- substitutional C (Si site) at the (111) twin boundary of NiSi in the MnP structure, solute coverage 0.88 atoms/nm²: PBEsol (remark: not checked against measurements) segregation energy from the same sort of site in bulk NiSi (negative if bound) (most stable site) -1.19 eV